Relaxed structures from a DFT study of Cl on C's site next to P on Si's site in SiC (P63mc)

They can include metastable forms and reference structures, such as a clean host or a free molecule. Learned potentials proposed many of the starting structures, and made any amorphous part.

A periodic cell (C199ClPSi199), relaxed in r2SCAN:
400
Lattice="15.3893 0 0 -7.6947 13.3275 0 0 0 20.1545" pbc="T T T"
Si 6.155 0 0
Si 9.234 0 0
Si 7.694 2.666 -0.001
Si 7.694 7.997 -0.001
Si -3.079 10.662 0
Si 0 10.662 -0.001
Si 3.078 10.662 0
Si 6.156 10.661 -0.002
Si 9.233 10.661 -0.002
C 6.155 0 1.888
C 9.234 0 1.888
C 1.54 2.664 1.876
C 4.619 2.666 1.882
C 7.694 2.666 1.888
C 10.77 2.666 1.882
C 13.848 2.664 1.876
C 0 5.334 1.875
C 3.085 5.335 1.871
C 6.157 5.332 1.886
C 9.232 5.332 1.886
C 12.304 5.335 1.871
C -4.619 7.997 1.887
C -1.542 7.998 1.882
C 1.541 7.998 1.882
C 4.618 7.997 1.887
C 7.694 7.996 1.889
C -3.079 10.662 1.889
C 0 10.662 1.888
C 3.078 10.662 1.889
C 6.156 10.66 1.888
C 9.233 10.66 1.888
C -4.617 13.325 1.883
C 4.616 13.325 1.883
C 7.694 13.319 1.872
Si 0 1.766 2.492
Si 3.082 1.775 2.508
Si 6.155 1.777 2.517
Si 9.234 1.777 2.517
Si 12.307 1.775 2.508
Si -1.548 4.448 2.492
Si 1.547 4.448 2.492
Si 4.618 4.443 2.511
Si 7.694 4.443 2.517
Si 10.771 4.443 2.511
Si -3.079 7.109 2.513
Si 0 7.113 2.508
Si 3.078 7.109 2.513
Si 6.155 7.108 2.518
Si 9.233 7.108 2.518
Si -4.617 9.773 2.519
Si -1.54 9.773 2.517
Si 1.539 9.773 2.517
Si 4.616 9.773 2.519
Si 7.694 9.772 2.519
Si -6.156 12.437 2.513
Si -3.078 12.438 2.517
Si 0 12.44 2.517
Si 3.078 12.438 2.517
Si 6.156 12.437 2.513
C 0 1.744 4.372
C 3.08 1.775 4.395
C 6.155 1.778 4.413
C 9.234 1.778 4.413
C 12.308 1.775 4.395
C 4.622 4.442 4.408
C 7.694 4.443 4.413
C 10.767 4.442 4.408
C -1.565 4.458 4.371
C 1.565 4.458 4.371
C -3.08 7.11 4.41
C 0 7.113 4.394
C 3.08 7.11 4.41
C 6.155 7.108 4.415
C 9.234 7.108 4.415
C -4.617 9.773 4.415
C -1.54 9.773 4.412
C 1.539 9.773 4.412
C 4.617 9.773 4.415
C 7.694 9.773 4.415
C -6.155 12.435 4.412
C -3.079 12.439 4.414
C 0 12.441 4.411
C 3.078 12.439 4.414
C 6.154 12.435 4.412
Si 3.077 0.005 5.028
Si 6.155 0 5.034
Si 9.233 0 5.034
Si 12.312 0.005 5.028
Si -1.518 2.677 4.984
Si 1.518 2.677 4.984
Si 4.611 2.664 5.027
Si 7.694 2.666 5.034
Si 10.778 2.664 5.027
Si 0 5.313 4.986
Si 3.084 5.333 5.019
Si 6.156 5.33 5.035
Si 9.232 5.33 5.035
Si 12.305 5.333 5.019
Si -4.615 7.997 5.038
Si -1.535 7.993 5.031
Si 1.534 7.993 5.031
Si 4.615 7.997 5.038
Si 7.694 7.995 5.038
Si -6.155 10.659 5.036
Si -3.077 10.66 5.037
Si 0 10.663 5.031
Si 3.076 10.66 5.037
Si 6.154 10.659 5.036
Si 7.694 13.32 5.022
P 0 3.555 6.729
C 0 0.003 6.93
C 3.075 0.005 6.925
C 6.155 0.001 6.925
C 9.234 0.001 6.925
C 12.314 0.005 6.925
C 1.558 2.651 6.907
C 4.609 2.664 6.925
C 7.694 2.665 6.925
C 10.78 2.664 6.925
C 13.831 2.651 6.907
C 3.076 5.325 6.919
C 6.154 5.33 6.926
C 9.234 5.33 6.926
C 12.313 5.325 6.919
C 0 5.353 6.905
C -4.614 7.995 6.929
C -1.533 7.989 6.923
C 1.533 7.989 6.923
C 4.613 7.995 6.929
C 7.694 7.996 6.928
C -6.156 10.661 6.928
C -3.076 10.661 6.926
C 0 10.666 6.916
C 3.076 10.661 6.926
C 6.155 10.661 6.928
Si 1.538 0.88 7.557
Si 4.617 0.887 7.555
Si 7.694 0.888 7.556
Si 10.771 0.887 7.555
Si 13.851 0.88 7.557
Si 3.081 3.559 7.555
Si 6.155 3.554 7.553
Si 9.233 3.554 7.553
Si 12.308 3.559 7.555
Si -1.549 6.217 7.564
Si 1.549 6.217 7.564
Si 4.616 6.219 7.559
Si 7.694 6.219 7.557
Si 10.773 6.219 7.559
Si -3.072 8.883 7.568
Si 0 8.892 7.555
Si 3.072 8.883 7.568
Si 6.153 8.882 7.559
Si 9.236 8.882 7.559
Si -4.614 11.546 7.555
Si -1.537 11.55 7.556
Si 1.537 11.55 7.556
Si 4.614 11.546 7.555
Si 7.694 11.544 7.558
C -1.596 6.229 9.435
C 1.595 6.229 9.435
C 0 8.926 9.435
C 1.548 0.855 9.461
C 4.62 0.886 9.455
C 7.694 0.89 9.453
C 10.769 0.886 9.455
C 13.841 0.855 9.461
Cl 0 3.55 9.476
C 3.096 3.552 9.461
C 6.162 3.555 9.451
C 9.227 3.555 9.451
C 12.292 3.552 9.461
C 4.619 6.216 9.455
C 7.694 6.218 9.453
C 10.77 6.216 9.455
C -3.072 8.891 9.461
C 3.072 8.891 9.461
C 6.154 8.881 9.454
C 9.234 8.881 9.454
C -4.614 11.539 9.452
C 4.613 11.539 9.452
C 7.694 11.545 9.455
C -1.541 11.557 9.453
C 1.541 11.557 9.453
Si 4.649 2.657 10.087
Si 7.694 2.664 10.078
Si 10.739 2.657 10.087
Si -3.084 5.341 10.093
Si 3.084 5.341 10.093
Si 6.157 5.335 10.079
Si 9.232 5.335 10.079
Si -4.606 8 10.079
Si -1.499 8.004 10.114
Si 1.499 8.005 10.114
Si 4.606 8 10.079
Si 7.694 7.994 10.077
Si -3.073 10.655 10.079
Si 0 10.674 10.076
Si 3.072 10.655 10.079
Si 6.152 10.653 10.078
Si 9.237 10.653 10.078
Si -4.589 13.293 10.086
Si -1.534 13.323 10.08
Si 1.534 13.323 10.08
Si 4.589 13.293 10.086
Si 7.694 13.304 10.098
Si 1.784 2.513 10.193
Si 13.605 2.513 10.193
Si 0 5.997 10.336
C 6.157 0.002 11.969
C 9.231 0.002 11.969
C 1.558 2.648 12
C 13.831 2.648 12
C 4.625 2.664 11.974
C 7.694 2.666 11.967
C 10.764 2.664 11.974
C -3.077 5.332 11.975
C 0 5.302 12.043
C 3.076 5.332 11.975
C 6.156 5.33 11.967
C 9.233 5.33 11.967
C -1.575 8.028 12
C 1.574 8.028 12
C 4.622 7.995 11.967
C 7.694 7.995 11.966
C 10.767 7.995 11.967
C -6.155 10.66 11.967
C -3.08 10.67 11.969
C 0 10.665 11.97
C 3.08 10.67 11.969
C 6.154 10.66 11.967
C -4.611 13.322 11.973
C 4.61 13.322 11.973
C 7.694 13.321 11.976
Si 0 1.764 12.613
Si 3.108 1.758 12.627
Si 6.163 1.775 12.604
Si 9.226 1.775 12.604
Si 12.281 1.758 12.627
Si -1.541 4.445 12.616
Si 1.54 4.445 12.616
Si 4.62 4.445 12.603
Si 7.694 4.443 12.599
Si 10.769 4.445 12.603
Si -3.083 7.123 12.61
Si 0 7.143 12.551
Si 3.082 7.123 12.61
Si 6.156 7.109 12.595
Si 9.233 7.109 12.595
Si -4.611 9.771 12.598
Si -1.548 9.784 12.611
Si 1.548 9.784 12.611
Si 4.611 9.771 12.598
Si 7.694 9.771 12.597
Si -6.151 12.429 12.604
Si -3.072 12.435 12.603
Si 0 12.437 12.6
Si 3.071 12.435 12.603
Si 6.15 12.429 12.604
C 0 1.777 14.496
C 3.083 1.773 14.507
C 6.157 1.777 14.497
C 9.232 1.777 14.497
C 12.305 1.773 14.507
C -1.544 4.441 14.502
C 1.544 4.441 14.502
C 4.618 4.441 14.496
C 7.694 4.442 14.493
C 10.77 4.442 14.496
C -3.08 7.107 14.502
C 0 7.123 14.488
C 3.079 7.107 14.502
C 6.156 7.108 14.492
C 9.233 7.108 14.492
C -4.615 9.774 14.493
C -1.538 9.783 14.504
C 1.538 9.783 14.504
C 4.615 9.774 14.493
C 7.694 9.773 14.492
C -6.155 12.438 14.496
C -3.077 12.44 14.497
C 0 12.442 14.496
C 3.076 12.44 14.497
C 6.154 12.438 14.496
Si 6.157 0 15.12
Si 9.232 0 15.12
Si -1.541 2.668 15.123
Si 1.541 2.668 15.123
Si 4.623 2.667 15.123
Si 7.694 2.667 15.119
Si 10.766 2.667 15.123
Si 0 5.346 15.108
Si 3.08 5.333 15.122
Si 6.157 5.332 15.116
Si 9.232 5.332 15.116
Si 12.308 5.333 15.122
Si -4.616 7.996 15.117
Si -1.533 8 15.115
Si 1.533 8 15.115
Si 4.616 7.996 15.117
Si 7.694 7.995 15.115
Si -6.155 10.658 15.117
Si -3.077 10.662 15.12
Si 0 10.666 15.124
Si 3.076 10.662 15.12
Si 6.154 10.658 15.117
Si -4.614 13.322 15.124
Si 4.613 13.322 15.124
Si 7.694 13.324 15.119
C 0 -0.001 17.004
C 6.156 0 17.008
C 9.233 0 17.008
C -1.54 2.664 17.006
C 1.539 2.664 17.006
C 4.618 2.666 17.008
C 7.694 2.666 17.006
C 10.77 2.666 17.008
C 0 5.333 17
C 3.079 5.331 17.008
C 6.156 5.332 17.004
C 9.232 5.332 17.004
C 12.309 5.331 17.008
C -4.619 7.998 17.005
C -1.541 8 17.007
C 1.54 8 17.007
C 4.618 7.998 17.005
C 7.694 7.997 17.004
C -6.156 10.661 17.004
C -3.079 10.663 17.008
C 0 10.665 17.011
C 3.079 10.663 17.008
C 6.155 10.661 17.004
C -4.617 13.326 17.008
C 4.616 13.326 17.008
Si 1.539 0.887 17.635
Si 4.617 0.888 17.637
Si 7.694 0.889 17.637
Si 10.771 0.888 17.637
Si 13.85 0.887 17.635
Si 0 3.558 17.631
Si 3.079 3.555 17.635
Si 6.157 3.556 17.636
Si 9.232 3.556 17.636
Si 12.31 3.555 17.635
Si -1.539 6.223 17.632
Si 1.538 6.223 17.632
Si 4.618 6.222 17.634
Si 7.694 6.221 17.635
Si 10.77 6.222 17.634
Si -3.078 8.885 17.636
Si 0 8.886 17.636
Si 3.078 8.885 17.636
Si 6.156 8.884 17.635
Si 9.233 8.884 17.635
Si -4.617 11.548 17.637
Si 4.617 11.548 17.637
Si 7.694 11.547 17.633
Si -1.54 11.55 17.639
Si 1.539 11.55 17.639
C 1.539 0.887 19.526
C 4.617 0.888 19.53
C 7.694 0.889 19.532
C 10.772 0.888 19.53
C 13.85 0.887 19.526
C 0 3.555 19.524
C 3.079 3.554 19.526
C 6.157 3.555 19.53
C 9.232 3.555 19.53
C 12.31 3.554 19.526
C -1.54 6.221 19.525
C 1.54 6.221 19.525
C 4.62 6.222 19.526
C 7.694 6.221 19.529
C 10.768 6.222 19.526
C -3.08 8.886 19.53
C 0 8.886 19.53
C 3.08 8.886 19.53
C 6.156 8.885 19.53
C 9.232 8.885 19.53
C -4.618 11.549 19.531
C 4.617 11.549 19.531
C 7.694 11.547 19.526
C -1.54 11.551 19.533
C 1.54 11.551 19.533
Si -1.54 2.665 20.145
Si 1.539 2.665 20.145
Si 4.618 2.666 20.15
Si 10.771 2.666 20.15
Si 0 5.333 20.144
Si 3.081 5.334 20.143
Si 12.308 5.334 20.143
Si -1.54 7.998 20.149
Si 1.54 7.998 20.149
Si 7.694 13.322 20.144
Si 6.156 5.333 20.152
Si 9.232 5.333 20.152
Si -4.618 7.997 20.152
Si 4.618 7.997 20.152
Si -4.617 13.326 20.151
Si 4.617 13.326 20.151
